DFT results

Compound  Space group  System  Functional  Average distance between the defect F atom and 2 neighboring Ga atoms [Å]  net spin magnetic moment [Bohr magnetons]
wurtzite gallium mononitride  P63mc, No. 186  complex formed by a fluorine substitutional on nitrogen and a calcium substitutional on gallium, q = +1, point group Cs  r2SCAN meta-GGA  2.123  0